Computed values

## Zr3MnOs2 (P4/mmm)
Meep, on r2SCAN results
dense-line contrast of the mask: 91.4 %
mask-induced best-focus difference between two pitches: 9.4 nm

## CaNiSn3 (Cmmm)
Meep, on r2SCAN results
dense-line contrast of the mask: 92.5 %
mask-induced best-focus difference between two pitches: 13.6 nm

## SrPr3Ir2Ge6 (P6/mmm)
Meep, on r2SCAN results
dense-line contrast of the mask: 93.7 %
mask-induced best-focus difference between two pitches: 8.0 nm

## Al3Ge (Pm-3m)
Meep, on r2SCAN results
dense-line contrast of the mask: 93.7 %
mask-induced best-focus difference between two pitches: 19.0 nm

## La2UTc2 (C2/c)
Meep, on r2SCAN+rVV10 results
dense-line contrast of the mask: 92.1 %
mask-induced best-focus difference between two pitches: 10.9 nm

## Sc5Tc (C2/m)
Meep, on r2SCAN results
dense-line contrast of the mask: 94.3 %
mask-induced best-focus difference between two pitches: 14.1 nm

## In2Sn3Bi2 (Pnnm)
Meep, on r2SCAN+rVV10 results
dense-line contrast of the mask: 93.7 %
mask-induced best-focus difference between two pitches: 19.4 nm

## MgZr3Tc2 (P4/mmm)
Meep, on r2SCAN results
dense-line contrast of the mask: 91.4 %
mask-induced best-focus difference between two pitches: 13.0 nm

## ZrPt2Cu (Pmmn)
Meep, on r2SCAN results
dense-line contrast of the mask: 92.6 %
mask-induced best-focus difference between two pitches: 8.9 nm

## GdPt2In7 (I4/mmm)
Meep, on r2SCAN results
dense-line contrast of the mask: 93.1 %
mask-induced best-focus difference between two pitches: 13.0 nm

## MgZr2N3 (Pnma)
Meep, on r2SCAN results
dense-line contrast of the mask: 99.6 %
mask-induced best-focus difference between two pitches: 8.6 nm

## Mg4RhGa3 (Pmm2)
Meep, on r2SCAN results
dense-line contrast of the mask: 94.0 %
mask-induced best-focus difference between two pitches: 18.7 nm

## Y3InN (Pm-3m)
Meep, on r2SCAN results
dense-line contrast of the mask: 93.5 %
mask-induced best-focus difference between two pitches: 12.0 nm

## La9In3C2 (P-3m1)
Meep, on r2SCAN results
dense-line contrast of the mask: 93.4 %
mask-induced best-focus difference between two pitches: 13.6 nm

## D03 triiron aluminide
Meep, on r2SCAN results
dense-line contrast of the mask: 96.4 %
mask-induced best-focus difference between two pitches: 6.8 nm

## padmaite (BiPdSe)
Meep, on r2SCAN results
dense-line contrast of the mask: 96.5 %
mask-induced best-focus difference between two pitches: 7.1 nm